Calculated properties

sinoite (Si$_2$N$_2$O), pair made of an O-on-N antisite defect and a Si monovacancy (O$_{N}$–V$_{Si}$), charge -2, spin 1/2, about C1 symmetry, nucleus: Si with 2 O at 1.65 to 1.67 Å and 2 N at 1.66 to 1.75 Å, part of the defect, 1.66 Å from the atom with the most spin | HSE (remark: the isotropic part lacks core polarization) | eigenvalue of A(²⁹Si) closest to zero 16.9 MHz | ²⁹Si hyperfine parameter A$_2$ (principal values ordered by magnitude) 24.1 MHz | ²⁹Si principal hyperfine coupling constant of largest magnitude 24.9 MHz
zinc-blende SiC, pair made of a Si monovacancy and the H interstitial (V$_{Si}$–H$_{i}$), 3C polytype, charge 0, spin 3/2, about C3v symmetry, nucleus: Si with 4 C at 1.85 to 1.89 Å, 1.85 Å from the atom with the most spin, mean of 6 alike | HSE (remark: a state with opposed spins is lower; not HSE06's ground state; the isotropic part lacks core polarization) | eigenvalue of A(²⁹Si) closest to zero 10.6 MHz | ²⁹Si hyperfine parameter A$_2$ (principal values ordered by magnitude) 10.7 MHz | ²⁹Si principal hyperfine coupling constant of largest magnitude 11.2 MHz
Si, pair made of a substitutional Au dopant and a substitutional B dopant (Au$_{Si}$–B$_{Si}$), charge +1, spin 1/2, about C3v symmetry, nucleus: Si with 4 Si at 2.35 to 2.38 Å, 7.92 Å from the atom with the most spin, mean of 3 alike | HSE (remark: sensitive to the k-mesh; rough, as it's sensitive to the k-mesh; the isotropic part lacks core polarization) | eigenvalue of A(²⁹Si) closest to zero -2.00 MHz | ²⁹Si hyperfine parameter A$_2$ (principal values ordered by magnitude) -2.25 MHz | ²⁹Si principal hyperfine coupling constant of largest magnitude -5.84 MHz
alpha-quartz SiO2 (P3221), interstitial O next to interstitial O, charge 0, spin 1, about C1 symmetry, nucleus: Si with 4 O at 1.60 to 1.62 Å, 2.82 Å from the atom with the most spin | HSE (remark: the isotropic part lacks core polarization) | eigenvalue of A(²⁹Si) closest to zero 0.02 MHz | ²⁹Si hyperfine parameter A$_2$ (principal values ordered by magnitude) -0.07 MHz | ²⁹Si principal hyperfine coupling constant of largest magnitude -1.51 MHz